clean (010) surface of β-Ga2O3, O atom (in C2H3O2; bonded to C, and to Ga of the surface; one of 2 alike) of reacted acetic acid (split into C2H3O2 (on Ga) and H (on O)), adsorbed at a surface density of 0.73 × 10¹⁴ per cm² by r2SCAN ΔSCF on r2SCAN+rVV10 geometries (remark: its lab check passed, but had no case like this; the surface is metastable, as it has a lower form; other products may be lower) => O 1s XPS binding energy referred to the vacuum level of the surface before adsorption and calibrated to a single measured peak 538.56 eV, oxygen 1s core-electron binding energy shift (ΔCEBE) from the same level in the substrate 2.22 eV, initial-state O 1s chemical shift referenced to the substrate signal 1.25 eV, final-state relaxation term in BE(O 1s) − BE(substrate O 1s) 0.97 eV
clean amorphous InGaZnO4 surface, surface O atom (bonded to 2 Zn, and to Al of the adsorbate; 1.5 Å below the adsorbate-free surface's top heavy atom) beside the adsorbed product of the step AlMe2* → AlMe* + Me* (earlier: AlMe3 monomer dissociates at its bond to Me), adsorbed at a surface density of 0.86 × 10¹⁴ per cm² by r2SCAN ΔSCF on r2SCAN+rVV10 geometries (remark: its lab check passed, but had no case like this; one small patch, and a learned potential made the glass; the product may have lower forms) => O 1s XPS binding energy referred to the vacuum level of the surface before adsorption and calibrated to a single measured peak 536.39 eV, oxygen 1s core-electron binding energy shift (ΔCEBE) from the same level in the substrate 0.35 eV, initial-state O 1s chemical shift referenced to the substrate signal -0.14 eV, final-state relaxation term in BE(O 1s) − BE(substrate O 1s) 0.49 eV
α-cristobalite SiO2(101) surface with 4.9 single silanol groups per nm², surface O atom (bonded to H and Si, and to Al of the adsorbate; 0.1 Å below the adsorbate-free surface's top heavy atom) beside the adsorbed product of the step O-AlEt2* + NH3 → O-AlEt(NH2)* + C2H6 (earlier: AlEt3 monomer binds at O-H and loses Et as C2H6), adsorbed at a surface density of 0.61 × 10¹⁴ per cm² by r2SCAN ΔSCF on r2SCAN+rVV10 geometries (remark: its lab check passed, but had no case like this; the product may have lower forms) => O 1s XPS binding energy referred to the vacuum level of the surface before adsorption and calibrated to a single measured peak 540.03 eV, oxygen 1s core-electron binding energy shift (ΔCEBE) from the same level in the substrate 2.06 eV, initial-state O 1s chemical shift referenced to the substrate signal 1.75 eV, final-state relaxation term in BE(O 1s) − BE(substrate O 1s) 0.31 eV
hydroxylated α-Al2O3(0001), with 15.3 bridging OH per nm², surface O atom (bonded to 2 Al, and to Hf of the adsorbate; accepting an H bond from O; level with the adsorbate-free surface's top heavy atom) beside the adsorbed product of the step O-H* + Hf(OtBu)4 → O-Hf(OtBu)3* + tBuOH, coverage 0.73 per nm² by r2SCAN ΔSCF on r2SCAN+rVV10 geometries (remark: its lab check passed, but had no case like this; the product may have lower forms) => O 1s XPS binding energy referred to the vacuum level of the surface before adsorption and calibrated to a single measured peak 533.55 eV, oxygen 1s core-electron binding energy shift (ΔCEBE) from the same level in the substrate -0.69 eV, initial-state O 1s chemical shift referenced to the substrate signal -0.58 eV, final-state relaxation term in BE(O 1s) − BE(substrate O 1s) -0.11 eV
hydroxylated monoclinic HfO2(-111), with 2.3 terminal OH and 2.3 bridging OH per nm², surface O atom (bonded to 2 H and Hf; donating an H bond to O; 0.1 Å above the adsorbate-free surface's top heavy atom) beside intact adsorbed AlEt3, coverage 0.76 per nm² by PBEsol ΔSCF on r2SCAN+rVV10 geometries (remark: its lab check passed, but had no case like this; a bond of the surface opens) => O 1s XPS binding energy referred to the vacuum level of the surface before adsorption and calibrated to a single measured peak 538.48 eV, oxygen 1s core-electron binding energy shift (ΔCEBE) from the same level in the substrate 3.13 eV
O(2×1)/Mo(110) with threefold-hollow adsorption at θ_O = 0.5, O atom (in CH3O; bonded to C, and to 3 Mo of the surface) of the adsorbed product of the step MeOH → OMe* + H* (MeOH dissociates at a bond to H), adsorbed at a surface density of 0.89 × 10¹⁴ per cm² by RPBE ΔSCF on r2SCAN+rVV10 geometries (remark: the product may have lower forms) => O 1s binding energy (referenced to the Fermi level, calibrated to one measured line) 531.99 eV
adsorbate-free Si(100) with buckled Si-Si dimers in a p(2×2) arrangement, O atom (bonded to C, and to Si of the surface) of intact adsorbed CF3COOH, adsorbed at a surface density of 0.85 × 10¹⁴ per cm² by PBEsol ΔSCF on r2SCAN+rVV10 geometries (remark: at best metastable, as a reacted form is lower) => O 1s XPS binding energy referred to the vacuum level of the surface before adsorption and calibrated to a single measured peak 536.62 eV
hydroxyl-terminated monoclinic ZrO2 (-111) (terminal OH: 2.3 nm⁻², bridging OH: 2.3 nm⁻², H2O: 2.3 nm⁻²), surface O atom (bonded to H and 2 Zr; donating an H bond to O; 1.0 Å below the surface's top heavy atom; one of 3 alike) by HSE06 ΔSCF on r2SCAN+rVV10 geometries (remark: its lab check passed, but had no case like this) => O 1s ionization potential (IP, relative to vacuum, aligned to one experimental line) 536.12 eV, oxygen 1s core-electron binding energy shift (ΔCEBE) from the same level in the substrate 1.62 eV